Calculated properties

Q: What does r2SCAN meta-GGA give for a Ga atom (with a share of the trapped electrons; neighbours O at 1.86, 1.91, 2.05 and 2.08 Å; nearest metal Zn at 2.35 Å; 1.82 Å from the defect) at an O vacancy (charge 0; the missing O was bonded to 1 Ga and 2 Zn; nearest metals Zn at 1.3 Å, Ga at 1.8 Å, Zn at 2.8 Å, Ga at 3.0 Å and Zn at 3.1 Å) in amorphous Ga-Zn mixed oxide with a molar Ga-to-Zn ratio of 2:1 (remark: such values missed their lab check; a learned potential made the glass; includes a lasting rearrangement of the glass; the sign means little, as η is near 1)?
A: The C_Q(⁷¹Ga) is -15.7 MHz and the η_Q is 0.88.

Q: What does ωB97X-D3(BJ) give for the gas-phase oxidative-addition pathway from Mo(CO)5 + SiH4 to MoH(SiH3)(CO)5?
A: The Hirshfeld charge q_Mo in reactant 1 is 0.27 e, the bond distance d(Si–H) (reactant 2, reacting bond) is 1.48 Å, the Mayer bond order of the second reactant's reacting silicon–hydrogen bond is 0.96 and the Hirshfeld charge on Si in the second reactant is 0.29 e.